Within r2SCAN+rVV10 and r2SCAN, AgIn<sub>5</sub>Se<sub>4</sub>Te<sub>4</sub> (space group P-42m) is found to have a m* (hole polaron) of 1.0 m₀.
Within r2SCAN with HSE06 band edges, Co on Sn's site in MgSnN2 (space group I-42d) is found to have a (+/2+) charge transition level above the VBM of 0.35 eV and a (-/0) charge transition level below the CBM of 0.30 eV.
C<sub>3</sub>Ca<sub>3</sub>Se (space group P-6m2) was studied in HSE06 with spin–orbit coupling, where its thermoelectric power of the undoped crystal at 900 K equals 32 μV K⁻¹.
Within HSE06 with spin–orbit coupling, hole transport in ZnGeO<sub>3</sub> (zinc metagermanate) (space group Pnma) is found to have a Seebeck coefficient at 600 K and a carrier concentration of 1e+18 cm⁻³ of 813 μV K⁻¹, a Seebeck coefficient at 600 K and a carrier concentration of 1e+19 cm⁻³ of 615 μV K⁻¹, a Seebeck coefficient at 600 K and a carrier concentration of 1e+20 cm⁻³ of 417 μV K⁻¹ and a Seebeck coefficient at 600 K and a carrier concentration of 1e+21 cm⁻³ of 223 μV K⁻¹.
Within r2SCAN with spin–orbit coupling, holes in Li2Ti6O13 (space group C2/m) (remark: The holes are so heavy that they may hop rather than move in bands, which the calculation assumes) is found to have a peak relaxation-time-normalized power factor at 900 K of 14 ×10¹⁰ W/(m K² s).
Ba<sub>3</sub>Mn<sub>2</sub>O<sub>9</sub>Ti (space group P6<sub>3</sub>/mmc) was studied in r2SCAN with spin–orbit coupling, where its orbital magnetic moment of manganese with spins along the a axis equals -0.013 μB.
Within r2SCAN+rVV10, Cl<sub>6</sub>KOsTl (space group C2) is found to have an absolute local spin moment on Os including SOC of 1.04 μB.
Au<sub>2</sub>Zn<sub>3</sub> (space group P-3m1) was studied in DFT (r2SCAN), where its Au-site V<sub>zz</sub> equals -7.33 ×10²¹ V/m², its Au-site field-gradient asymmetry parameter equals 0.00, its Au quadrupolar coupling constant C<sub>Q</sub> (absolute value) equals 97.0 MHz and its frequency of the uppermost Au NQR line equals 48.5 MHz.
BaGaLa (space group P4/nmm) was studied in r2SCAN+rVV10, where its La quadrupolar coupling constant C<sub>Q</sub> (absolute value) equals 58.5 MHz, its frequency of the uppermost La NQR line equals 12.5 MHz and its Ga-site field-gradient asymmetry parameter equals 0.03.
The 197Au Mössbauer effect in Ag<sub>2</sub>Au<sub>4</sub>Sr (space group I4/mmm) was studied in DFT (r2SCAN), where its quadrupole splitting (QS) at the Au site equals -1.73 mm/s, its Au-site V<sub>zz</sub> equals -14.3 ×10²¹ V/m² and its Au-site field-gradient asymmetry parameter equals 0.97.
AlAu<sub>6</sub>Ca<sub>12</sub> (space group Im-3) was studied in DFT (r2SCAN), where its Au-site V<sub>zz</sub> equals 19.6 ×10²¹ V/m² and its Au-site field-gradient asymmetry parameter equals 0.46.
Within DFT (r2SCAN), a-Al<sub>0.8</sub>Y<sub>0.2</sub>O<sub>1.5</sub> on top of GaAs (remark: a learned potential made the glass; this method failed its lab check) is found to have a gate insulator density ρ<sub>ins</sub> of 3.554 g cm⁻³ and a high-frequency dielectric constant of the insulator of 2.969.
amorphous Ni52Hf35Al13 was studied in DFT (r2SCAN) (remark: a learned potential made the glass; the density missed its lab check), where its Young's modulus equals 95.186 GPa, its mean coordination by solid-angle shells equals 12.023 and its mean bond length by solid-angle shells equals 2.786 Å.
Within HSE06 with spin–orbit coupling, hole transport in BaGeSr (space group Pnma) is found to have a Seebeck coefficient at 300 K and a carrier concentration of 1e+21 cm⁻³ of 38 μV K⁻¹.
Na2Tl2OsO6 (space group C2/m) was studied in r2SCAN shifted to the HSE06 gap, where its refractive index n (λ = 589 nm) equals 2.15.
Within r2SCAN with spin–orbit coupling, MnIr2Zn (space group Fm-3m) is found to have a magnetocrystalline anisotropy energy per unit volume of 22.5 MJ/m³ and a magnetocrystalline anisotropy energy of 7.6 meV per magnetic atom.
Within r2SCAN+rVV10, the 197Au Mössbauer effect in AuBaLaSe<sub>3</sub> (space group P2<sub>1</sub>/m) is found to have a quadrupole splitting (QS) at the Au site of 1.18 mm/s, an Au-site V<sub>zz</sub> of 11.0 ×10²¹ V/m² and an Au-site field-gradient asymmetry parameter of 0.21.
a hexagonal CaAgAs(0001)/rhombohedral BaNiF<sub>6</sub>(11-20) junction was studied in r2SCAN+rVV10 with HSE06 band edges, where its CBM of CaAgAs relative to BaNiF<sub>6</sub> equals -0.09 eV.
NiPt<sub>8</sub> (space group I4/mmm) was studied in r2SCAN with spin–orbit coupling, where its magnetocrystalline anisotropy energy per unit volume equals 0.12 MJ/m³, its magnetocrystalline anisotropy energy equals 0.097 meV per magnetic atom and its spin magnetisation equals 0.22 T.
the In<sub>0.0625</sub>Ga<sub>0.9375</sub>P<sub>0.375</sub>Sb<sub>0.625</sub>–InP heterointerface, coherently strained to (001)-oriented InP was studied in HSE06 with spin–orbit coupling (remark: the electron barrier from the first layer into the second and hole barrier from the first layer into the second missed their lab checks), where its CBM of InP relative to In<sub>0.0625</sub>Ga<sub>0.9375</sub>P<sub>0.375</sub>Sb<sub>0.625</sub> equals -0.389 eV.
Within DFT (r2SCAN), BaPtZn (space group P6<sub>3</sub>/mmc) is found to have a Pt-site V<sub>zz</sub> of 20.1 ×10²¹ V/m² and a Pt-site field-gradient asymmetry parameter of 0.00.
Within HSE06 with spin–orbit coupling, Ge0.96875Sn0.03125/In0.4375Al0.5625As0.375P0.625 on Ge(110) (remark: this method failed a lab check: barrier for electrons) is found to have a CBM of In<sub>0.4375</sub>Al<sub>0.5625</sub>As<sub>0.375</sub>P<sub>0.625</sub> relative to Ge<sub>0.96875</sub>Sn<sub>0.03125</sub> of 0.204 eV.
Within r2SCAN with spin–orbit coupling, FeGeTa (space group Pnma) is found to have a m<sub>orb</sub>(Ta) for M ∥ b of -0.013 μB and an orbital magnetic moment of tantalum with spins along the a axis of 0.001 μB.
Within r2SCAN with spin–orbit coupling, FeMgRh (space group P4/nmm) is found to have a magnetocrystalline anisotropy energy per unit volume of 0.022 MJ/m³ and a magnetocrystalline anisotropy energy of 0.0062 meV per magnetic atom.
Within r2SCAN with spin–orbit coupling, NiP<sub>4</sub>V<sub>3</sub> (space group Pm) is found to have a magnetocrystalline anisotropy energy per unit volume of 0.0006 MJ/m³ and a magnetocrystalline anisotropy energy of 0.0001 meV per magnetic atom.
AuKS<sub>3</sub>Zr (space group P2<sub>1</sub>/m) was studied in DFT (r2SCAN), where its Au quadrupolar coupling constant C<sub>Q</sub> (absolute value) equals 317 MHz and its frequency of the uppermost Au NQR line equals 159 MHz.
Within hybrid DFT (HSE06), substitutional Al on the Ge site in GeS (germanium(II) sulfide) (space group P2<sub>1</sub>/m) (remark: further charges may be stable; The perfect crystal gains by a distortion that a defect or a carrier set off in another calculation, so it is probably unstable at 0 K, and these numbers are for the undistorted form) is found to have a (-/+) charge transition level above the VBM of 0.24 eV and a (-/+) charge transition level below the CBM of 0.23 eV.
Within r2SCAN with spin–orbit coupling, Co<sub>3</sub>Pd (space group P6<sub>3</sub>/mmc) is found to have an orbital magnetic moment of palladium with spins along c of 0.023 μB and an orbital magnetic moment of palladium with spins along the a axis of 0.022 μB.
Within DFT (r2SCAN), Ga<sub>2</sub>La<sub>5</sub>Zn (space group I4/mcm) is found to have a frequency of the uppermost Ga NQR line of 2.55 MHz.
Within r2SCAN with spin–orbit coupling, BaSi<sub>2</sub>Sr<sub>3</sub> (space group Pmc2<sub>1</sub>) (remark: The undoped crystal's own electrons and holes change the coefficient by 10 μV/K or more up to 10¹⁹ per cm³ at 600 K and up to 10²⁰ at 900 K, and the second set's often at heavier doping and lower temperature too. Those values, of which some even have their sign reversed, hang on the gap, and on giving electrons and holes the same relaxation time. r2SCAN usually makes a gap too narrow. HSE06 gives these bands a gap of 0.56 eV) is found to have an undoped a-axis Seebeck coefficient at 300 K of -19 μV K⁻¹.
CdO<sub>3</sub>Zn<sub>2</sub> (space group Cc) was studied in DFT (r2SCAN), where its root-mean-square displacement of Cd along one axis at 298 K equals 0.105 Å, its root-mean-square displacement of Zn along one axis at 298 K equals 0.094 Å and its root-mean-square displacement of O along one axis at 298 K equals 0.095 Å.
Within HSE06 with spin–orbit coupling, hole transport in lonsdaleite germanium is found to have a peak τ-scaled power factor σS²/τ at 300 K under the constraint abs(S) ≥ 100 μV K⁻¹ of 2.5 ×10¹⁰ W/(m K² s), a peak τ-scaled power factor σS²/τ at 600 K under the constraint abs(S) ≥ 100 μV K⁻¹ of 10 ×10¹⁰ W/(m K² s) and a peak τ-scaled power factor σS²/τ at 900 K under the constraint abs(S) ≥ 100 μV K⁻¹ of 22 ×10¹⁰ W/(m K² s).